{"compound": "NiAs-type IrSn", "space_group": "P6₃/mmc", "method": "SG4", "average DOS within approximately ±0.2 eV of the Fermi level [states/eV per atom]": 0.398, "average band velocity magnitude at E_F [10⁵ m/s]": 7.721}
{"compound": "Cr8Sn", "space_group": "I4/mmm", "method": "r2SCAN meta-GGA", "average DOS within approximately ±0.2 eV of the Fermi level [states/eV per atom]": 1.151}
{"compound": "BaSrScTiO₆", "space_group": "F4̄3m", "method": "DFT (PBEsol)", "average DOS within approximately ±0.2 eV of the Fermi level [states/eV per atom]": 0.611}
{"compound": "ZnInAsSe", "space_group": "R3m", "system": "+4.5% biaxial strain in the (0001) plane, other dimensions held", "method": "HSE06 hybrid DFT", "computed minimum direct band gap [eV]": 0.760, "median optical transition energy E_med [eV]": 4.651, "strain energy [meV atom⁻¹]": 40.94, "mean biaxial stress (tension positive) [GPa]": 5.197}